Computed values

In2Al2PSb3 [P-4m2, #115], Al_P^0 defect, calculated in a cell of 32 atoms by r2SCAN => mean outward shift of the defect site's first shell of neighbours 0.065 Å, largest shift of a host atom 0.085 Å
Ti2RuSi2, (100)-oriented film, ca. 9 Å thick, in the ordered crystal's own setting, outermost Ti sites occupied by V by rev-vdW-DF2 => density of states within about 0.2 eV of the Fermi level 0.825 states/eV per atom
CsRbBr2F2 [Cmcm, #63] by PBEsol => formation energy -1.89 eV/atom
Al2Ge2O7 [P21/c, #14], (010) facet, t_film = 14.4 Å by HSE06 => ionization energy 9.03 eV
BeZnS2 [Cm], (11-20) surface, 7.2 Å film by r2SCAN => ionization energy 6.56 eV
Sc6As2P3S [P-1, #2], Ti_Sc defect (next to 1 As, 3 P and 2 S), substituted fraction x = 1/18 by HSEsol => density of states within about 0.4 eV of the Fermi level 0.195 states/eV per atom
Ba4SrGaAl5 [P-6m2, #187], V_Al^0 defect (3-fold site), calculated in a cell of 33 atoms by r2SCAN+D4 => density of states within about 0.4 eV of the Fermi level 0.623 states/eV per atom
InAlSbAs [P3m1, #156], (11-20) facet, t_film = 8.6 Å by HSE06 => mean distance to the nearest neighbour 2.539 Å, distance between the film's outermost nuclei 7.103 Å, shortest distance between two atoms 2.408 Å
MnS2, Fe_Mn defect in a sheet, dopant: Fe, 8.33% by PBEsol => density of states within about 0.4 eV of the Fermi level 0.425 states/eV per atom, spin polarisation near the Fermi level -28.06 %, net spin moment of the cell 30.99 μB, largest spin moment on one atom 2.613 μB
Mn2V2O7 [P-1, #2], v_V^0 defect, calculated in a cell of 66 atoms by PBEsol => net spin moment of the cell 55 μB, largest spin moment on one atom 3.939 μB
Co2Pt5Ni5 [C2/m, #12], Ag_Pt defect (next to 8 Ni and 4 Pt), substituted fraction x = 1/15 by HSEsol (remark: doubtful: the cells may be in different spin or electronic states, so their differences needn't come from the stated change) => density of states within about 0.4 eV of the Fermi level 0.313 states/eV per atom, spin polarisation near the Fermi level -29.17 %, net spin moment of the cell 32.37 μB
AgNCO [R-3], Co substituting for Ag, 16.7% Co by HSE06 => lattice constant c 5.653 Å, mean distance from the doped site to its 2 nearest neighbours 1.987 Å, change in volume per atom -4.711 %
Pd3NiSi4 [Pm, #6], V_Ni^0 defect, calculated in a cell of 32 atoms by r2SCAN => mean outward shift of the defect site's first shell of neighbours -0.054 Å, largest shift of a host atom 0.129 Å
Ti3PdNi2 [P4/mmm, #123], (101) facet, t_film = 10.8 Å by vdW-DF2 => work function 3.95 eV
CuAgSnS2Se [P21] by PET-OMAD-S (machine-learned potential) => formation energy -0.28 eV/atom
TlIO4 [I41/a, #88] by r2SCAN+SOC => volume 18.4 Å³/atom
Sr5CaO6 [C2/m, #12], S_O defect (site 2 of 2), substituted fraction x = 1/24 by HSE06 => substitution energy 2.28 eV
Rb2CuAuCl6 [I4/mmm, #139] by PBEsol => onset of strong absorption (10 per μm) 0.329 eV, refractive index at 589 nm 1.159, refractive index at 193 nm 2.035, extinction coefficient at 193 nm 0.357
Cd5SSeTe3 [Cm, #8], (010) facet, t_film = 8.9 Å by HISS (remark: doubtful: it includes the strain energy of another functional's geometry) => surface energy 0.28 J/m2
CaY8 [I4/mmm, #139], (110) facet, t_film = 7.5 Å by BEEF-vdW => density of states within about 0.2 eV of the Fermi level 2.570 states/eV per atom
Cd4HgSSe4 [Imm2, #44], (100) facet, t_film = 8.6 Å by HISS => calculated band gap 2.35 eV
Ag2MnF6 [C2/m, #12] by optPBE-vdW => calculated widest gap near the Fermi level 1.493 eV, calculated gap between filled and empty levels 1.493 eV
Pd5Sn2 [Ibam], (110) surface, 11.5 Å film by r2SCAN => surface energy 1.12 J/m2
Tl2AlGaSe4 [I-42m, #121] by evGW0@r2SCAN => calculated band gap 1.23 eV